First-principles data

CaZnO2 in P-4m2 by optB88-vdW -> volume per atom 13 Å³ per atom
TlEuSSe in R3m, No. 160 by MACE-MPA-0 (machine-learned potential) -> volume per atom 29 Å³ per atom
ZnCdSSe in R3m, No. 160 by Stillinger-Weber (force field) -> volume per atom 24 Å³ per atom
Ni2IrCoGe4 in Pm, No. 6 by MACE-MPA-0 (machine-learned potential) -> lowest ω_opt(Γ) (< 0 if imaginary) 88.28 cm-1
NiW in P4/mmm, No. 123, ε_biax = +1.6% in the (001) plane by rSCAN -> calculated bandgap energy 0.0 eV
ZrHf2O6 in P-3m1, No. 164 by DFT (PBEsol) -> directionally averaged hole effective mass (harmonic mean) 0.706 m_e
HgCd2MgSe4 in Cm, No. 8 by DFT (r2SCAN) -> avg. NN distance at the Se site (4 neighbors) 2.644 angstrom
ZnNi4Zr in F-43m, No. 216, uniaxial strain ε = -0.8% along [001] by SevenNet-0 (machine-learned potential) -> volume per atom 13 Å³ per atom